Computed values

1. a 2-atom Ru cluster on α-cristobalite SiO2(101) with 2.4 OSiMe3 and 2.4 OH per nm², lowest form found, unreacted with the surface: rev-vdW-DF2 (remark: the same calculation in r2SCAN+rVV10 missed its lab check; may include a change of the surface itself; an atom lies within the surface; rests on an intact structure that is metastable against reacting with the surface; the flat form isn't level) −E$_{form}$ per atom of the adsorbed cluster, relative to isolated adatoms (positive = stable) 1.33 eV, adatom detachment energy (one atom, final state an isolated adatom) 2.66 eV, formation energy per metal atom (reference: bulk metal) 4.76 eV, E$_b$/n relative to isolated gas-phase atoms (positive = bound) 2.40 eV
2. Bi_6 on hydroxylated α-Al$_2$O$_3$(0001) (15.3 bridging OH nm⁻²), lowest total energy among the structures sampled, no cluster-surface reaction: rev-vdW-DF2 (remark: the same calculation in r2SCAN+rVV10 missed its lab check) −E$_{form}$ per atom of the adsorbed cluster, relative to isolated adatoms (positive = stable) 1.84 eV, adatom detachment energy (one atom, final state an isolated adatom) 2.34 eV, E$_b$/n relative to isolated gas-phase atoms (positive = bound) 2.36 eV, ΔE of fission into supported clusters of size 4 and 2 0.99 eV, ΔE of fission into supported clusters of size 3 and 3 1.95 eV
3. 5-atom Mo cluster on the hydroxylated m-HfO$_2$ ($\bar{1}$11) surface, with terminal and bridging OH coverages of 2.3 and 2.3 nm⁻², lowest total energy among the structures sampled, no cluster-surface reaction: r2SCAN+rVV10 (remark: this method missed its lab check; the intact adatom is only metastable; rests on an intact structure that is metastable against reacting with the surface) −E$_{form}$ per atom of the adsorbed cluster, relative to isolated adatoms (positive = stable) 2.07 eV, adatom detachment energy (one atom, final state an isolated adatom) 2.74 eV